{"compound": "CsAgO", "space_group": "I4/mmm", "system": "started as I4/mmm", "method": "LDA", "formation energy per atom [eV per atom]": -0.89}
{"compound": "Ti3HfCN3", "space_group": "Amm2", "method": "PET-OMat-S (machine-learned potential)", "formation energy per atom [eV per atom]": -1.57}
{"compound": "rhombohedral Pd3Bi2O2", "space_group": "R-3m", "method": "PBEsol", "formation energy per atom [eV per atom]": -0.27}
{"compound": "trigonal HfTi2O6", "space_group": "P-3m1", "method": "PBEsol", "formation energy per atom [eV per atom]": -3.11}